First-principles data

Q: What does HSE06 on r²SCAN+rVV10 geometries give for antipolar orthorhombic (Pbca) ZrO2 with Y on 6.25% of the cation sites and compensating vacancies on 1.56% of the O sites (clamped to the polar phase's (001) plane at +2% biaxial strain, in its own lowest orientation, one quasi-random Zr30Y2O63 cell) (remark: not checked against measurements)?
A: The energy relative to the polar o-phase (Pca2_1) film is -8.3 meV per formula unit.

Task: estimate the DFT-PBEsol result for antipolar orthorhombic (Pbca) ZrO2 with Sr on 3.12% of the cation sites and compensating vacancies on 1.56% of the O sites (clamped to the polar phase's (001) plane at +1% biaxial strain, in its own lowest orientation, one quasi-random Zr31SrO63 cell) (remark: not checked against measurements).
Answer: energy relative to the polar o-phase (Pca2_1) film -14.7 meV per formula unit